Computed values

According to r2SCAN meta-GGA, Th4PdPt3 in Pmm2 has a Th–Pt nearest-neighbor distance of 3.00 Å and a Th–Pd nearest-neighbor distance of 3.01 Å.
At the r2SCAN meta-GGA level, Ba3PbSn2O9 in P-3m1 shows a m_n* parallel to the (001) plane of 0.13 m0 and an effective electron mass in the c direction of 0.14 m0.
According to r2SCAN+rVV10 shifted to the HSE06 gap, Rb2CdSnTe4 in I-42m has a static index of refraction (electronic only) of 2.60, a clamped-ion dielectric permittivity ε(∞) of 6.75, a real part of the complex refractive index at 589 nm of 3.04, a birefringence Δn at long wavelengths of 0.294, a 589 nm birefringence of 0.401 and a direct absorption onset at α = 1 μm⁻¹ of 2.23 eV.
At the r2SCAN+rVV10 level, La4SnSeS2 in P2/m shows a La–S nearest-neighbor distance of 2.98 Å, a La–Se nearest-neighbor distance of 3.10 Å and a La–Sn nearest-neighbor distance of 3.13 Å.
At the r2SCAN+rVV10 level, C3H10CdCl2O2S in Pna21 shows a Pugh's ratio B/G of 2.13, a longitudinal elastic wave velocity (v_l) of 3.25 km/s, a transverse sound velocity of 1.75 km/s, an average acoustic velocity of 1.95 km/s, a Debye temperature of 257 K and a theoretical minimum κ_L of 0.73 W m-1 K-1.
At the r2SCAN+U level, BiCr3(BO3)4 in R32 shows an EFG tensor eigenvalue V_zz for Bi of -11.0 ×10²¹ V/m², a η of the EFG at Bi of 0.00, an absolute value of eQV_zz/h at the bismuth nucleus of 112 MHz, a highest Bi NQR frequency of 18.7 MHz, an EFG tensor eigenvalue V_zz for Cr of 0.90 ×10²¹ V/m² and a η of the EFG at Cr of 0.76.
At the r2SCAN+rVV10 level, BaAu2Bi4 in P42/mnm shows a Ba 5d partial density of states at the Fermi level per eV per Ba atom of 0.47, an Au 5d partial density of states at the Fermi level per eV per Au atom of 0.11, a Bi 6s partial density of states at the Fermi level per eV per Bi atom of 0.041 and a Bi 6p partial density of states at the Fermi level per eV per Bi atom of 0.52.
At the r2SCAN meta-GGA level, TiO2(H) shows an energy spacing of the two uppermost valence bands of 0.08 eV.